Computed values

Crystal & Symmetry & Case & Theory & Result \\
\hline
orthorhombic Mg2ZnSeS2 & Cmc2_1, no. 36 & vacant Mg site & the study of a defect in DD-RSH-CAM (with r²SCAN's lattice and size correction) & defect's donor level by DD-RSH-CAM, below the conduction-band bottom 3.03 eV; defect's acceptor level by DD-RSH-CAM, above the valence-band top 1.94 eV; defect's deepest level by DD-RSH-CAM, from the nearer band edge 2.14 eV \\
sulvanite-type copper vanadium telluride & - & - & r2SCAN & formation energy -0.31 eV per atom \\
triclinic Sr7ZnAl16Si16O64 & P1, no. 1 & - & r2SCAN & formation energy -3.20 eV per atom \\
W3B2 & Fddd & - & r2SCAN & calculated band gap 0.00 eV \\
orthorhombic CaCuIn2 & Cmcm, no. 63 & - & r2SCAN & energy of the cheapest swap of two unlike atoms 0.80 eV \\
hexagonal DyMgIn & P-62m, no. 189 & - & r2SCAN & bulk modulus 59 GPa \\
tetragonal scandium tellurate & P4_2/mnm, no. 136 & - & r2SCAN & shear modulus 96 GPa; Young's modulus 247 GPa \\
Ca7ZnSn16O40 & Fmm2 & - & HSE06 & volume 14.0 Å³ per atom \\
LaPt2Ge2 & P21/c & (21-2) surface & r2SCAN & work function 4.04 eV \\
cubic CaYIr4 & F-43m, no. 216 & - & r²SCAN+rVV10 & density 14.10 g/cm³; energy above competing phases -2 meV/atom; cohesive energy 6.84 eV/atom; states at Fermi level 0.89 per eV per atom \\
(211) cubic CuAl2S4 surface & Fd-3m, no. 227 & - & r2SCAN & surface energy 0.41 J/m² \\
rhombohedral CaSb2Te4 & R-3m, no. 166 & neutral vacant Te site, in the tellurium-rich limit & r²SCAN+rVV10 & formation energy 2.07 eV \\